DFT results

At the r2SCAN level, cubic InAuTi6 (Pm-3) shows a shear modulus of 72.0 GPa, a Young's modulus of 181 GPa, a Poisson ratio of 0.26, a density of 7.24 g/cm³, a hydrostatic bulk modulus of 125 GPa and a universal anisotropy index of 0.08.
At the r²SCAN+U level, MnV5(PO4)6 (P1) shows a shear modulus of 39.5 GPa, a Young's modulus of 108 GPa, a Poisson ratio of 0.36, a density of 3.39 g/cm³, a hydrostatic bulk modulus of 122 GPa and a universal anisotropy index of 1.9.